Li3Ag2(110) slab in No. 123, d_slab = 8.9 Å / PBEsol / surface energy σ 0.69 J/m2
SrZrO3 (strontium zirconium trioxide) in No. 62, (001) face, d_slab = 8.6 Å / PBEsol / surface energy σ 1.24 J/m2
ordered Ga0.8Al0.2As(010) slab in No. 8, d_slab = 4.1 Å / AM05 (remark: doubtful: it includes the strain energy of another functional's geometry) / surface energy σ 0.53 J/m2
Sr3CrN3(0001) slab in No. 176, d_slab = 13.1 Å / PBE (remark: doubtful) / surface energy σ 0.62 J/m2